Calculated properties

1. Ba2In4Sn3Ge (P-4m2): DFT-r2SCAN average imaginary part of the interband relative permittivity (800–2500 nm) 21
2. Zr2RhGe (Pmc21): DFT-r2SCAN C11 207 GPa, C12 119 GPa, C13 135 GPa, C22 237 GPa, C23 98.5 GPa, C33 179 GPa
3. Sr3MgRe2N6 (P-3m1): DFT-r2SCAN magnitude of the Re quadrupole coupling constant 1973 MHz, highest Re NQR frequency 592 MHz, main component Vzz of the EFG tensor at N 5.46 ×10²¹ V/m², EFG asymmetry parameter η at the N site 0.51, magnitude of the N quadrupole coupling constant 2.70 MHz, highest N NQR frequency 2.37 MHz
4. SrNiSnAs (Cmcm): DFT-r2SCAN mean atomic volume 22 A^3/atom
5. Sc6PtGa5 (Cmmm): DFT-r2SCAN L* value 78, CIELAB a* (+ red, − green) 0.00, CIE b* 4, CIELAB chroma C* 4
6. BiRh3O6 (Cmmm): DFT-r2SCAN ħω_p (intraband, unscreened) 2.70 eV, minimum principal-axis bare plasma energy ħω_p,min 1.69 eV, total solar absorptance of an opaque surface 60 %, visible light transmittance of a 10 nm film 44 %, hyperbolic spectral bandwidth Δ(ħω) 0.35 eV, average imaginary part of the interband relative permittivity (800–2500 nm) 14
7. ThReBr (P-3m1): r²SCAN+rVV10 reflectance (λ = 450 nm) 31 %, reflectance (λ = 550 nm) 38 %, reflectance (λ = 633 nm) 37 %, reflectance (λ = 650 nm) 37 %
8. CaLa2N (P-3m1): r²SCAN+rVV10 C11 81.6 GPa, C12 27.0 GPa, C13 14.5 GPa, C33 73.9 GPa, C44 7.8 GPa, C14 -6.1 GPa